Computed values

* InGaZnO4 (space group P2/m), vacancy of In next to a vacancy of O, Ga and Zn ordered in rows, charge 0, spin 1/2, on the In site with 6 O at a mean 2.19 Å and the O site with 3 In and 1 Zn at a mean 2.12 Å, about Cs symmetry, nucleus: Zn with 5 O at 1.97 to 2.20 Å, 2.02 Å from the atom with the most spin: r2SCAN on HSE06 geometries (remark: the isotropic part lacks core polarization) isotropic hyperfine coupling constant of ⁶⁷Zn -26.6 MHz, Zn-67 anisotropic HFCC A_dip (A∥ = A_iso + 2A_dip) 4.18 MHz
* zincite (ZnO), Cu on the Zn site, charge 0, spin 1/2, about Cs symmetry, nucleus: Zn with 4 O at 1.96 to 1.99 Å, 3.17 Å from the atom with the most spin: DD-PBE0 on HSE06 geometries (remark: its structure isn't quite that of the measured centre; the isotropic part lacks core polarization) isotropic hyperfine coupling constant of ⁶⁷Zn -1.28 MHz, Zn-67 anisotropic HFCC A_dip (A∥ = A_iso + 2A_dip) -0.30 MHz